First-principles data

[DFT (r2SCAN)] melt-quenched amorphous InGaZnO₄ (quench rate 3 K/ps), Ga atom (bonded to 4 O; 2.78 Å from the defect) at an O vacancy holding one H (charge -1; as H on metal; the missing O was bonded to 1 In, 1 Ga and 1 Zn; nearest metals In at 1.7 Å, Ga at 1.8 Å, Zn at 2.1 Å, Zn at 2.8 Å and Ga at 3.1 Å) (remark: such values missed their lab check; a learned potential made the glass; metals trap two of the electrons, and in HSE06 such forms are almost never as stable as charge +1): gallium-71 quadrupolar coupling C_Q = 31.7 MHz, quadrupolar asymmetry parameter ηQ = 0.83